Computed values

| formula | symmetry | method | remark | result |
|---|---|---|---|---|
| SnTi2S4 | C2/m | r2SCAN | - | shear modulus 26.9 GPa; modulus of elasticity in tension 69.3 GPa; Poisson coefficient 0.29; crystallographic density Dx 3.84 g cm⁻³; hydrostatic bulk modulus 52.4 GPa; elastic anisotropy (universal index) 3.0 |
| AlAuAg2F6 | C2/m | r2SCAN | - | elastic tensor component C44 14.6 GPa; elastic tensor component C55 32.6 GPa; elastic tensor component C66 12.5 GPa; elastic tensor component C15 44.1 GPa; elastic tensor component C25 0.4 GPa; elastic tensor component C35 8.0 GPa |
| Ba4Te3S | Pmmm | r²SCAN+rVV10 | - | enthalpy of formation -2.16 eV per atom |
| ordered Hg0.5Zn0.5Br2 | I41/a | r²SCAN+rVV10 shifted to the HSE06 gap | - | n∞ 2.01; high-frequency dielectric constant ε∞ 4.04; index of refraction at 589 nm 2.10; long-wavelength birefringence 0.001; birefringence (λ = 589 nm) 0.005; νd 14 |
| Hf3Rh2Ir | P-3m1 | r2SCAN | - | shortest Hf–Rh bond length 2.75 Å; shortest Hf–Ir bond length 2.82 Å |
| Cs3Hg2F7 | I4/mmm | r2SCAN | - | number of electrons in occupied 5p states per Cs atom 6.0; cesium 5p band centre (filled states only, valence band top at zero) -6.26 eV; number of electrons in occupied 5d states per Hg atom 9.9; mercury 5d band centre (filled states only, valence band top at zero) -4.32 eV; number of electrons in occupied 2p states per F atom 5.8; fluorine 2p band centre (filled states only, valence band top at zero) -2.46 eV |
| SbTeAt | P3m1 | r²SCAN+rVV10 | - | electron mass m* in the basal (ab) plane 0.34 mₑ; me* along c 0.52 mₑ |
| nickel monophosphide | Pbca | r2SCAN | - | ε′(633 nm) 2.6; ε2 at 633 nm 23 |
| AlPt2Y2 | C2/c | r2SCAN | - | volume per atom 20.8 Å³ per atom |
| La2AcGaN4 | Cmcm | r2SCAN | - | mean Bader basin volume V_Bader of La 19.0 Å^3; mean Bader basin volume V_Bader of Ga 10.7 Å^3; mean Bader basin volume V_Bader of Ac 23.5 Å^3; mean Bader basin volume V_Bader of N 16.5 Å^3 |
| americium(III) oxybromide | P4/nmm | r2SCAN | - | electric field gradient (EFG) Vzz at oxygen nuclei -1.01 ×10²¹ V/m²; asymmetry parameter of the electric field gradient at O 0.00; O quadrupolar coupling constant CQ (absolute value) 0.626 MHz; highest pure quadrupole resonance frequency of oxygen 0.188 MHz; electric field gradient (EFG) Vzz at bromine nuclei -6.33 ×10²¹ V/m²; asymmetry parameter of the electric field gradient at Br 0.00 |
| Zn3Ag4MgSr2 | P-4m2 | r2SCAN | - | bulk modulus B 53 GPa |
| Zn5CuRh6 | Immm | r2SCAN | - | shortest Rh–Cu bond length 2.57 Å; shortest Rh–Zn bond length 2.57 Å |
| nickel monoboride | Cmcm | r2SCAN | - | B quadrupolar coupling constant CQ (absolute value) 0.510 MHz; highest pure quadrupole resonance frequency of boron 0.272 MHz |
| Zr3Ni5 | Cmcm | r2SCAN | - | bare conduction-electron plasma energy Ep 2.41 eV; smallest principal Drude plasma energy ħω_p 2.21 eV; lowest volume plasmon energy Ep 15.29 eV; Q_LSP (−ε′/ε″) at 633 nm 0.10; solar energy absorption of an opaque layer 37 %; visible light transmittance of a 10 nm film 18 % |
| ordered Hf0.75Ti0.25V2 | Cm | r2SCAN | - | net magnetic moment μ 0.34 μ_B/atom |
| SnZn3Sr2 | Fmmm | r2SCAN | metallic, and in good metals electrons carry most of the heat | K/G 1.61; speed of longitudinal sound waves 3.73 km/s; transverse speed of sound 2.18 km/s; average sound velocity 2.41 km/s; Debye temp. 241 K; κL,min 0.51 W/m·K |
| Al3CoTi2 | P63/mmc | r2SCAN | - | number of electrons in occupied 3d states per Ti atom 2.9; centre of gravity of the occupied Ti 3d states with respect to the Fermi energy -1.40 eV; number of electrons in occupied 3d states per Co atom 8.0; centre of gravity of the occupied Co 3d states with respect to the Fermi energy -1.68 eV; number of electrons in occupied 3p states per Al atom 2.5; centre of gravity of the occupied Al 3p states with respect to the Fermi energy -3.38 eV |
| Zn3Al12Ge | P4/mmm | r2SCAN | - | imaginary part of the interband dielectric function at 0.5 eV 210; imaginary part of the interband dielectric function at 0.75 eV 81; imaginary part of the interband dielectric function at 1 eV 48; imaginary part of the interband dielectric function at 1.25 eV 27; imaginary part of the interband dielectric function at 1.5 eV 23; imaginary part of the interband dielectric function at 2 eV 33 |
| NiIBr | P63mc | r²SCAN+U+rVV10 | - | energy above hull (E_hull) 26 meV per atom; crystallographic density Dx 5.50 g cm⁻³; formation energy with SOC -0.438 eV per atom |
| Al2PtRu | P4/mmm | r2SCAN | - | imaginary part of the interband dielectric function at 3 eV 13; imaginary part of the interband dielectric function at 5 eV 7.3 |
| CaZn5Ga2 | Immm | r2SCAN | - | absorption cross section per particle volume (C_abs/V) for a small sphere immersed in water, 400 to 700 nm 10 μm²/μm³; absorption cross section per particle volume (C_abs/V) for a small sphere immersed in water, 700 to 1350 nm 4.7 μm²/μm³ |
| Ti6VRh5 | Cmmm | r2SCAN | - | ε′(633 nm) -8.1; ε2 at 633 nm 27 |
| C5H6N2OS | P21/c | r²SCAN + spin-orbit coupling | - | VB spin splitting 0.00 meV; VB spin-splitting coefficient α 0.00 eV Å; conduction-band spin splitting Δc 0.00 meV; spin-splitting coefficient αCB 0.00 eV Å |
| ZnBa2S2F2 | P-4m2 | r2SCAN | - | shortest Zn–S bond length 2.43 Å; shortest Ba–F bond length 2.61 Å |
| Al2AuTc | P4/mmm | r2SCAN | - | resistivity–mean free path product along the worst axis 16.9 ×10⁻¹⁶ Ω m² |
| Ba4ZrV3O12 | C2 | r²SCAN+U | - | shear modulus 60.2 GPa; modulus of elasticity in tension 155 GPa; Poisson coefficient 0.29; crystallographic density Dx 5.94 g cm⁻³; hydrostatic bulk modulus 122 GPa; elastic anisotropy (universal index) 0.35 |
| RbLi3Cd4F12 | Im-3 | r2SCAN | - | energy separation between the two highest valence bands 0.00 eV |
| TiSr2KCl8 | P2/m | r²SCAN+U+rVV10 | - | volume magnetization μ0M 0.033 T |
| FeAuO4 | I41md | r²SCAN+U | - | m*_DOS (electrons) 2.3 mₑ; effective density of states at the conduction band edge at room temperature 8.5e+19 cm^-3; energy offset of the next same-spin conduction band 0.26 eV; effective mass (holes) 1.7 mₑ; hole DOS effective mass 4.5 mₑ; Nv at room temperature 2.4e+20 cm^-3 |
| BeCdTe2 | Pna21 | HSE06 | - | theoretical minimum direct energy gap 2.73 eV; bandgap calculated with spin–orbit coupling (SOC) 2.41 eV; theoretical lowest direct energy gap with spin–orbit effects 2.41 eV |
| Ag2La6C | P21/c | r2SCAN | - | interstitial electron count per f.u. 0.16 |